First-principles data

formula & space group & case & method & total magnetic moment per atom [μB/atom] \\
\hline
Al8 Co2 Ta1 Ti1 & Imm2 & +1% biaxial strain in the (001) plane & DFT-PBEsol & 0.0 \\